an O vacancy in amorphous In-Ga-Zn oxide (In:Ga:Zn = 1:2:1), 171-atom sample no. 8 by r²SCAN + transition-state theory (remark: a learned potential made the glass; not checked against measurements; corrected for the glass's own relaxation) -> log10 of the frequency factor D_0 for diffusion in cm²/s, charge +2, 100–400 °C -1.3
an O vacancy in amorphous In-Ga oxide (In:Ga = 1:1), 180-atom sample no. 1 by r²SCAN + transition-state theory (remark: a learned potential made the glass; not checked against measurements) -> log10 of the frequency factor D_0 for diffusion in cm²/s, charge +2, 100–400 °C -1.9
a-InGaZnO4 containing one V_O (cooling rate = 3 K/ps), 168-atom sample no. 2 by HISS + transition-state theory with r²SCAN prefactors (remark: a learned potential made the glass; not checked against measurements; corrected for the glass's own relaxation) -> log10 of the frequency factor D_0 for diffusion in cm²/s, charge +2, 100–400 °C 0.3
H interstitial in an amorphous In-Zn mixed oxide (In:Zn = 1:3 by moles of metal), 153-atom sample no. 4 by DD-PBE0 + transition-state theory with r²SCAN prefactors (remark: a learned potential made the glass; the activation energy is too high, to judge by measurements) -> log10 of the frequency factor D_0 for diffusion in cm²/s, charge +1, 100–400 °C -1.4
oxygen vacancy (V_O) in amorphous indium zinc oxide with In:Zn = 1:5, 150-atom sample no. 1 by r²SCAN + transition-state theory (remark: a learned potential made the glass; not checked against measurements; corrected for the glass's own relaxation) -> log10 of the frequency factor D_0 for diffusion in cm²/s, charge +2, 100–400 °C -0.4